{"compound": "Ir₃ScB₂", "space_group": "P6̄2m, no. 189", "method": "DFT (r2SCAN)", "net magnetic moment [μB/atom]": 0.00}
{"compound": "Li₆AsI₃", "space_group": "P6₃mc, no. 186", "method": "r²SCAN+D4", "net magnetic moment [μB/atom]": 0.00}
{"compound": "FeCoKSe₂", "space_group": "I4̄m2, no. 119", "method": "DFT (r2SCAN)", "remark": "the magnetic order is undecided", "net magnetic moment [μB/atom]": 0.00}
{"compound": "ordered K₀.₅Na₀.₅F", "space_group": "I4₁/amd, no. 141", "method": "hybrid DFT (HSE06)", "net magnetic moment [μB/atom]": 0.00}